Calculated properties

r2SCAN+rVV10 with HSE06 band edges gives a Ru(101̄1) contact to single-layer HfSe₂ (remark: the sheet didn't stay whole; this method failed a lab check: a barrier's change between two contacts, against spectra) an n-type SBH of 0.613 eV and a p-type SBH of 0.523 eV.
r2SCAN+rVV10 gives columbite-type MgNb₂O₆(100) grown on columbite-type CaNb₂O₆(100) an ideal work of separation (W_sep) of 2.76 J/m2, a shortest interatomic distance across the interface of 2.09 Å and a dipole potential step across the interface of 2.50 eV.
r2SCAN+rVV10 gives orthorhombic Ru₅Si₃(010) grown on orthorhombic Ta₅B₆(010) a shortest interatomic distance across the interface of 2.01 Å.
r2SCAN+rVV10 predicts that rhombohedral perovskite LaCuO₃(011̄2) grown on orthorhombic perovskite BaTiO₃(100), lattice match 2 has a shortest interatomic distance across the interface of 1.86 Å and a dipole potential step across the interface of -2.10 eV.
r2SCAN+rVV10 predicts that CuZn(110) on AlF3(10−10) (rhombohedral trifluoride structure) (remark: this method failed a lab check: a work of adhesion's change between two substrates) has a separation work of 0.200 J/m2, an adhesion energy Wad (capped at twice the metal's surface energy) of 0.197 J/m2 and an equilibrium wetting angle θeq of 151 deg.
r2SCAN+rVV10 predicts that fcc Ni(111) grown on cubic PbS(111) has a shortest interatomic distance across the interface of 2.68 Å and a dipole potential step across the interface of 1.15 eV.
r2SCAN+rVV10 with HSE06 band edges gives a film of monoclinic MgV₂O₆(001) on cubic ThO₂(110) a valence band offset Ev(film) − Ev(substrate) of -0.107 eV and a conduction band offset Ec(film) − Ec(substrate) of -2.16 eV.
r2SCAN+rVV10 predicts that cubic ZrN(100) grown on orthorhombic perovskite BaTiO₃(100) (remark: this method failed a lab check: work of separation) has an ideal work of separation (W_sep) of 1.97 J/m2.